DFT results

Q: What does r²SCAN+rVV10 give for Br₃CuPb [No. 63]?
A: The magnetic moment per atom is 0.00 μB/atom.

Task: estimate the r²SCAN result for Ir₂Si₂U [No. 129].
Answer: magnetic moment per atom 0.00 μB/atom